SiMe3Cl adsorbed on bare α-quartz SiO2(0001), closed by siloxane bridges, associative (non-dissociative) adsorption at 0.70 nm⁻²; RPBE-D3//r²SCAN+rVV10 (remark: not checked against measurements); adsorbate binding energy Eb (more negative = stronger binding) -0.38 eV
dissociative electron capture by gaseous SiH2ClI to give SiHClI + H⁻; PBE0-D3(BJ)//ωB97X-D3(BJ) (remark: not checked against measurements); thermodynamic threshold (T = 0 K) 2.99 eV
InMe3 adsorbed on fluorinated monoclinic HfO2(-111), with 18.3 F per nm², coverage 0.76 per nm², reacted: split into InC2H6 (on F) and CH3 (on Hf), 1 In-C bond opened; HSE06-D3//r²SCAN+rVV10 (remark: not checked against measurements; the surface is metastable, as it has a lower form; other products may be lower); reaction energy for chemisorption from the gas, with reaction at the surface (negative = exothermic) -1.66 eV
a-InGaZnO (In:Ga:Zn = 2:1:2), O atom (bonded to 2 In, 1 Ga and 1 Zn; 3.53 Å from the defect) at an O vacancy (charge 0; the missing O was bonded to 1 In, 1 Ga and 1 Zn; nearest metals Zn at 1.7 Å, In at 1.8 Å, Ga at 2.4 Å, Zn at 2.9 Å and In at 3.2 Å); r2SCAN meta-GGA (remark: not checked against measurements; a learned potential made the glass; with the core hole its sign may differ); initial-state chemical shift of the O 1s binding energy from its mean in the defect-free film -0.18 eV; initial-state oxygen 1s core-electron binding energy minus that of the same atom without the defect -0.11 eV
rutile TiO2 with 2 Ga_Ti and 1 V_O per 8-f.u. cell, lowest-energy ordering identified, epitaxial (001) film strained biaxially by +2%, P1, parent rutile axes with a ≤ b; PBEsol on r²SCAN+rVV10 geometries (remark: not checked against measurements); mean Born effective charge Z*aa of O -2.60 e; mean Born charge of oxygen in the b direction -2.67 e; mean Z*cc(O) -3.16 e
zinc- and hafnium-codoped wurtzite Al0.75Sc0.25N, with 2.08% and 2.08% of cation sites occupied, respectively, unstressed single-domain crystal, disorder represented by a single Al34Sc12HfZnN48 quasirandom cell; HSE06 hybrid DFT (remark: the same calculation in r2SCAN+rVV10 missed its lab check); d33 15.3 pm/V; d31 -5.7 pm/V; d15 -2.6 pm/V; d33,f with in-plane substrate clamping, along c 9.23 pm/V
a-InGaZnO (In:Ga:Zn = 2:2:1), metal atom (of those within 4 Å) whose 1s level changes most at interstitial H (charge +1); r2SCAN meta-GGA (remark: such values missed their lab check; a learned potential made the glass; some sites include a lasting rearrangement of the glass); absolute ⁷¹Ga C_Q (highest of 11 sites where that metal is Ga) 39.5 MHz; standard deviation (1σ) of the magnitude of the ⁷¹Ga quadrupolar coupling constant C_Q over 11 sites where that atom is Ga 8.3 MHz; size of the quadrupole coupling C_Q of ⁷¹Ga (mean over the 8 sites where it's bonded to 4 O) 22.9 MHz; size of the quadrupole coupling C_Q of ⁷¹Ga (mean over the 3 sites where it's bonded to 5 O) 17.9 MHz
pristine p(2×2)-reconstructed Si(100) with buckled dimers, surface Si atom (bonded to 3 Si, and to C of the adsorbate; 0.4 Å below the adsorbate-free surface's top heavy atom) beside intact adsorbed hexafluoroacetylacetone (enol), coverage 0.85 × 10¹⁴ cm⁻²; r²SCAN ΔSCF on r²SCAN+rVV10 geometries (remark: its lab check passed, but had no case like this); Si 2p3/2 BE (vs. E_vac of the adsorbate-free surface, one-point calibration to experiment) 104.57 eV; Si 2p3/2 relative binding energy (substrate line set to zero) 0.33 eV; initial-state part of BE(Si 2p3/2) − BE(substrate Si 2p3/2) 0.15 eV; relaxation contribution to the Si 2p3/2 chemical shift with respect to the substrate peak 0.18 eV
B2 RuGa, structure optimized with r2SCAN; r²SCAN + Boltzmann transport with a constant mean free path (remark: this method missed its lab check); effective carrier density derived from the magnitude of the averaged Hall coefficient at 295 K 4.32 ×10²² cm⁻³; Hall mobility per nm of mean free path at 295 K 2.48 cm2/V·s
a-InGaZnO (In:Ga:Zn = 5:1:3), O atom (bonded to 4 In; 3.15 Å from the defect) at an O vacancy holding two H (charge 0; as two H on metals; the missing O was bonded to 3 In and 1 Zn; nearest metals In at 2.0 Å, In at 2.5 Å, Zn at 2.5 Å, In at 2.7 Å and In at 2.8 Å); HSE06 on r²SCAN geometries (remark: such values missed their lab check; a learned potential made the glass; includes a lasting rearrangement of the glass); C_Q (e²qQ/h) of ¹⁷O 3.67 MHz
Pca2_1 Hf0.5Zr0.5O2:(La,Ga) with 6.25% La and 6.25% Ga on the cation sublattice and 3.12% charge-compensating V_O on the O sublattice, fully relaxed, single Hf14Zr14La2Ga2O62 SQS; r2SCAN meta-GGA (remark: not checked against measurements); B_VRH 189 GPa; Hill-averaged shear modulus 91 GPa
gaseous HfH2Cl⁻, singlet, anion of: chlorodihydridohafnium; r²SCAN-D4//ωB97X-D3(BJ); E(triplet) − E(singlet) 0.13 eV
reaction of Ga(CH3)3 with CH3OH to form Ga(CH3O)(CH3)2 and CH4 in the gas phase; transition-state theory with Eckart tunneling on PW6B95-D3(BJ)//ωB97X-D3(BJ) (remark: the same calculation in ωB97M-V missed its lab check on rates); log₁₀ of the second-order rate constant (cm³ molecule⁻¹ s⁻¹) in the infinite-pressure limit at 100 °C -19.0; log₁₀ of the second-order rate constant (cm³ molecule⁻¹ s⁻¹) in the infinite-pressure limit at 200 °C -18.0; log₁₀ of the second-order rate constant (cm³ molecule⁻¹ s⁻¹) in the infinite-pressure limit at 300 °C -17.3; log₁₀ of the second-order rate constant (cm³ molecule⁻¹ s⁻¹) in the infinite-pressure limit at 400 °C -16.7
AlH(N(CH3)3) adsorbed on Ni(111); rev-vdW-DF2 (remark: some starts fell apart, so it may be short-lived); total net Bader charge summed over the adsorbate atoms 1.38 e; ΔΦ upon adsorption (1 adsorbate per 0.85 nm²) -2.71 eV; largest harmonic frequency of the adsorbed species 3038 1/cm
gaseous CoCl⁻, quartet, anion of: cobalt monochloride; ωB97M-V//ωB97X-D3(BJ) (remark: the doublet is spin-contaminated, so the true gap may differ much); electronic spin-state splitting E_doublet − E_quartet 0.41 eV
Nb2N in P-31m, Al diffusion via vacancies, Nb-site substitutional–vacancy pair, vacancy also on the Nb site; r2SCAN meta-GGA (remark: not checked against measurements; activation energies built on it missed their lab check); Em in the (001) plane 3.04 eV; upper-bound activation energy for migration in three dimensions 3.46 eV; energy of the highest solute–vacancy exchange transition state above the lowest-energy solute–vacancy pair 1.41 eV
CH2* → CH* + H* on the Si/Ti-terminated C54-TiSi2(131) surface (lattice parameters a < b < c); harmonic transition-state theory on optB88-vdW//rev-vdW-DF2 (remark: the same calculation in rev-vdW-DF2 missed its lab check on barriers); log10(k1/s⁻¹), forward step, T = 200 °C 5.3; log10(k1/s⁻¹), forward step, T = 300 °C 6.6; log10(k1/s⁻¹), forward step, T = 400 °C 7.6; 300 °C reverse rate constant per site at unit coverages, log10(k/s⁻¹) 7.0
the reaction Al(CH3CH(CH2)CH3)2* + TiBr4* → Al(CH3CH(CH2)CH3)2Br* + TiBr3* on Al-terminated Al3Ti(110); harmonic transition-state theory on rev-vdW-DF2 (remark: this method missed its lab check on barriers; the program warned about an electronic state; close to its periodic image, so may depend on the cell's size; further bonds break past the saddle); log10 of the forward rate constant in s⁻¹ at 200 °C, per site at unit coverages 6.5; log10 of the forward rate constant in s⁻¹ at 300 °C, per site at unit coverages 7.5; log10 of the forward rate constant in s⁻¹ at 400 °C, per site at unit coverages 8.1; 300 °C reverse rate constant per site at unit coverages, log10(k/s⁻¹) 9.9
6-cation-layer free-standing (100) slab of C2/m θ-Al2O3, Miller indices referred to a 11.8 × 2.9 × 5.6 Å cell, 2×1 surface cell, 3 H2O adsorbed per 33 Å² cell on each surface; r²SCAN+rVV10 (remark: not checked against measurements); avg. bond length (cation layer no. 1 from the surface, top/bottom avg.) 1.861 Å; avg. bond length (cation layer no. 2 from the surface, top/bottom avg.) 1.850 Å; avg. bond length (cation layer no. 3 from the surface, top/bottom avg.) 1.850 Å
dissociative electron ionisation of an isolated SiFI2 molecule into SiI2⁺, atomic fluorine and 2 outgoing electrons; ωB97M-V//ωB97X-D3(BJ) (remark: not checked against measurements); thermodynamic threshold (T = 0 K) 13.36 eV
O-site F dopant in amorphous InGaZnO (In/Ga/Zn = 1/1/4), O site whose first shell was Zn (1.87, 1.92, 1.93 Å) and In (2.24 Å), electron chemical potential at the CBM, atomic chemical potentials set by ½F2 and ½O2; HISS (remark: a learned potential made the glass; not checked against measurements; one site in one model); formation energy at charge +1 -0.25 eV; formation energy at charge -1 0.31 eV
β-Si3N4(0001) surface with 6.0 NH2/nm² and 6.0 NH/nm², reaction N-H* + SiH2I2 → N-SiHI2* + H2 (first ligand exchange), A_cell = 1.50 nm²; r²SCAN+rVV10; ZPE correction to the activation energy relative to the adsorbed state -0.19 eV; ZPE correction to the TS energy (relative to separated reactants) -0.10 eV; change in zero-point energy upon adsorption, before any reaction 0.09 eV; reaction zero-point energy change ΔZPE (infinitely separated reactants to infinitely separated products) -0.21 eV
polar orthorhombic (Pca21) ZrO2 with Ga on 6.25% of the cation sites, Sc on 6.25% of the cation sites and compensating vacancies on 3.12% of the O sites, stress-free, one quasi-random Zr28Ga2Sc2O62 cell, single domain, axis 1 the long one and 3 along the polarization as counted from fluorite; r2SCAN meta-GGA (remark: not checked against measurements; the polar phase is strongly distorted; functionals disagree widely); d33,f with in-plane substrate clamping, along c -2.41 pm/V
amorphous HfO2 and amorphous SiO2 between TiN(001) electrodes with 1.7 more O per nm², O atom (bonded to 1 Ti at 1.96 Å and 2 Hf at 2.00 to 2.13 Å; 2.7 Å from the defect's centre; 1.9 Å into the amorphous HfO2 from the electrode's outer plane) at interstitial F (1.8 Å into the amorphous HfO2 from the electrode's outer plane) in a stack; r²SCAN ΔSCF (remark: atoms' shifts narrowly missed their lab check; one small model of the interface; includes a wider rearrangement of the stack; the oxide's binding energies are probably too high); O 1s core-electron binding energy (CEBE) from the Fermi level, with one-line calibration to experiment 530.44 eV